DFT results

Formula & Symmetry & Functional & Result \\
\hline
Cd2SeI2 & Cmc21 & HSE06 & computed least direct gap 2.46 eV; computed band gap with spin-orbit coupling 2.18 eV \\
Y8MnFe3Sc3AlO24 & Cc, no. 9 & r²SCAN & net magnetic moment 0.0 μB/atom \\